First-principles data

Formula & Symmetry & Theory & Result \\
\hline
Bi2O2Se & I4/mmm & SCAN & calculated smallest direct gap 1.657 eV \\
CoMoCu & P4/nmm & r2SCAN meta-GGA & lowest optical phonon at the zone centre (negative if imaginary) 109.1 cm⁻¹ \\